Calculated properties

compound; symmetry; theory; result
Cs2AuBr; R-3m; PBEsol; "Voigt–Reuss–Hill shear modulus 5.12 GPa; modulus of elasticity (Hill average) 13.33 GPa; C11 17.63 GPa; C12 6.15 GPa; C13 9.46 GPa"
BSi2P; I-42d; MACE-MPA-0 (machine-learned potential); "Voigt–Reuss–Hill shear modulus 58.59 GPa; modulus of elasticity (Hill average) 150.2 GPa; C11 167.2 GPa; C12 86.32 GPa; C13 87.18 GPa; C33 179.0 GPa"
Mo6NbW; Amm2; PET-OMAD-S (machine-learned potential); "Voigt–Reuss–Hill shear modulus 91.32 GPa; modulus of elasticity (Hill average) 244.4 GPa; ν (Hill average) 0.338; speed of sound (longitudinal, polycrystalline) 5.739 km s⁻¹; polycrystalline transverse sound velocity 2.838 km s⁻¹; elastic Debye temperature θD 379.6 K"
CaLaZn4; F-43m; PET-OMat-S (machine-learned potential); "Voigt–Reuss–Hill shear modulus 22.33 GPa; modulus of elasticity (Hill average) 57.93 GPa; C11 72.25 GPa; C12 35.27 GPa; C44 25.33 GPa; ν (Hill average) 0.297"